DFT results

| compound | theory | remark | computed optical gap E_opt from Tauc extrapolation [eV] |
|---|---|---|---|
| non-crystalline AsTe | r2SCAN with HSE06's shift | a learned potential made the glass; this method failed a lab check: Tauc gap, between like materials | 0.650 |